Computed values

La2Sc2O4SeS (Amm2) by SevenNet-0 (machine-learned potential) -> V/N 17.9 Å³/atom
Ti5Rh4Pt (P4/mmm), (110) surface, 6.1 Å film by DFT (r2SCAN) -> electronic density of states near the Fermi level (within about 0.2 eV) 0.864 states/eV per atom